Computed values

Formula & Symmetry & Case & Theory & IP [eV] \\
\hline
BiMnVO5 & P-1 & (100) surface, ending in BiO over O, from the bulk band edges & HSE06 & 5.59 \\
tetragonal yttrium oxide fluoride(100) surface & P4/nmm & terminated by YOF over YOF, from the bulk band edges & HSE06 & 6.03 \\
tetragonal lanthanum(III) molybdate(001) surface & P-421m & terminated by O over Mo, from the bulk band edges & r2SCAN & 8.98 \\
orthorhombic barium titanium oxide (Ba4Ti3O10) & Fmm2 & (010) surface, terminated by BaO over TiO2, from the bulk band edges & HSE06 & 3.93 \\
marcasite-type iron diphosphide(010) surface & - & terminated by P over Fe, from the bulk band edges & HSE06 & 6.37 \\
YWO4 & Cmmm & (010) surface, ending in O over YWO2, from the bulk band edges & r²SCAN+U & 6.14 \\
Y2WO6 & P212121 & (011) surface, ending in half a plane of O over half a plane of O and WO, from the bulk band edges & r2SCAN & 7.74 \\
monoclinic lanthanum yttrium oxide (La3Y13O24) & C2 & (001) surface, terminated by La3YO6 over YO2, from the bulk band edges & HSE06 & 4.86 \\
marcasite-type iron diselenide(010) surface & - & terminated by Se over Fe, from the bulk band edges & HSE06 & 5.31 \\
paraelectric barium aluminum oxide(10-10) surface & - & terminated by Al2O over 2 O, from the bulk band edges & HSE06 & 7.71 \\
beta-Ga2O3 & C2/m & (001) surface, ending in O over Ga, from the bulk band edges & r2SCAN & 8.35 \\
monoclinic sodium aluminum sulfide (Na3AlS3) & P21/c & (10-2) surface, terminated by Na over Na, from the bulk band edges & HSE06 & 5.16 \\